Calculated properties

Calculations on the V_{La}^{0} defect in Ag1 La1 Se3 Sr1 (C2/m, monoclinic) (36-atom cell, from the pure elements) with GGA-PBEsol yield a formation energy of 7.0 eV.
Calculations on the H_{i}^{0} defect in Cu9 In2 Sc1 (C2/m, monoclinic) (36-atom cell, from the pure elements) with r2SCAN+rVV10+SOC (remark: doubtful: it includes the strain energy of another functional's geometry) yield a formation energy of 0.1 eV.
Calculations on a neutral Cd vacancy (next to 4 S) in Cd5S4Se (I-4) (30-atom cell, from the pure elements) with MACE-MPA-0 (machine-learned potential) yield a formation energy of 2.6 eV.
Calculations on the H_{i}^{0} defect in Cs1 Nb1 O8 P2 (C2/m, monoclinic) (36-atom cell, from the pure elements) with r²SCAN yield a formation energy of 0.7 eV.
With rMS-RPBEl, we obtain for the V_{Br}^{0} defect (4-fold site) in Br4 Hg1 Na2 (Cmmm, orthorhombic) (28-atom cell, from the pure elements) (remark: doubtful: it includes the strain energy of another functional's geometry) a formation energy of 1.8 eV.
Calculations on the V_{As}^{0} defect (site 1 of 3) in Al1 As7 Ga6 (R3, rhombohedral) (42-atom cell, from the pure elements) with GGA-PBEsol (remark: doubtful) yield a formation energy of 3.3 eV.
Calculations on the V_{Mg}^{0} defect (next to 2 Ag, 5 La, 4 Mg and 1 Rh) in Ag1 La2 Mg4 Rh1 (Amm2, orthorhombic) (32-atom cell, from the pure elements) with r²SCAN yield a formation energy of 1.6 eV.
With r2SCAN+rVV10+SOC, we obtain for the Pt_{Se}^{0} defect (next to 2 Sn and 1 Ti) in Pt1 Se8 Sn2 Ti1 (P2/m, monoclinic) (24-atom cell, from the pure elements) (remark: doubtful: it includes the strain energy of another functional's geometry) a formation energy of 1.2 eV.
With r²SCAN, we obtain for the F_{i}^{0} defect in F6 Li1 Ru1 (P312, trigonal) (24-atom cell, from the pure elements) a formation energy of 1.1 eV.
With PET-OMAD-S (machine-learned potential), we obtain for the V_{Ag}^{0} defect in Ag2 Ca1 Zn2 (I4/mmm, tetragonal) (25-atom cell, from the pure elements) a formation energy of 0.7 eV.
With r²SCAN, we obtain for a neutral H interstitial in Sn2Ge3Si3 (Amm2) (32-atom cell, from the pure elements) a formation energy of 1.3 eV.
Calculations on the V_{Ge}^{0} defect (next to 2 Ge and 2 Si) in Ge4 Si3 Sn5 (Cm, monoclinic) (36-atom cell, from the pure elements) with r2SCAN+SOC (remark: doubtful: it includes the strain energy of another functional's geometry) yield a formation energy of 0.3 eV.
With PET-OMAD-S (machine-learned potential), we obtain for a neutral As vacancy (site 2 of 3) in La8As5S3 (R-3m) (32-atom cell, from the pure elements) a formation energy of 2.8 eV.
With HSE06, we obtain for the C_{i}^{0} defect in tricopper silicide (C2/m, monoclinic) (32-atom cell, Cu-rich) (remark: doubtful: it includes the strain energy of another functional's geometry) a formation energy of 3.0 eV.
Calculations on a neutral Te vacancy (site 1 of 5) in Pb5Sn3Te8 (Cmmm) (32-atom cell, from the pure elements) with optB88-vdW (remark: doubtful: it includes the strain energy of another functional's geometry) yield a formation energy of 2.3 eV.
With GGA-PBEsol, we obtain for the Ag_{Au}^{0} defect (next to 3 Ag, 4 Au and 5 Zn) in Ag4 Au5 Zn4 (P-1, triclinic) (26-atom cell, from the pure elements) a formation energy of 0.2 eV.
With PBEsol+D3, we obtain for the Ga_{Sb}^{0} defect (site 3 of 3) in ordered GaP0.375As0.25Sb0.375 (P3m1, trigonal) (48-atom cell, from the pure elements) (remark: doubtful: it includes the strain energy of another functional's geometry) a formation energy of 0.6 eV.
Calculations on the F_{i}^{0} defect in Cd6 S1 Se3 Te2 (Cm, monoclinic) (24-atom cell, from the pure elements) with r²SCAN yield a formation energy of -1.9 eV.
Calculations on the V_{Rh}^{0} defect (site 2 of 3) in Bi1 Rh4 Sb3 Sr2 (C222, orthorhombic) (30-atom cell, from the pure elements) with LDA (remark: doubtful: it includes the strain energy of another functional's geometry) yield a formation energy of 0.6 eV.
With HSE06, we obtain for the V_{In}^{0} defect (next to 4 P) in In4 N1 P3 (Amm2, orthorhombic) (32-atom cell, from the pure elements) (remark: doubtful: it includes the strain energy of another functional's geometry) a formation energy of 2.1 eV.
Calculations on the Cu_{Ca}^{0} defect in Ca2 Co1 Cu1 N2 (Pmmm, orthorhombic) (24-atom cell, from the pure elements) with GGA-PBEsol yield a formation energy of 3.9 eV.
With SevenNet-l3i5 (machine-learned potential), we obtain for a neutral Sn vacancy (site 1 of 2) in AuSn2Sb (R3m) (28-atom cell, from the pure elements) a formation energy of 0.4 eV.
With SevenNet-0+D3(BJ) (machine-learned potential), we obtain for the V_{Pt}^{0} defect (site 2 of 3) in Pt3 S1 Se7 Ti1 (Cm, monoclinic) (24-atom cell, from the pure elements) a formation energy of 1.9 eV.
Calculations on the Sc_{Ni}^{0} defect (site 2 of 4) in Ni8 Sc3 Sn1 (Cm, monoclinic) (36-atom cell, from the pure elements) with vdW-DF-C09 (remark: doubtful: it includes the strain energy of another functional's geometry) yield a formation energy of 1.1 eV.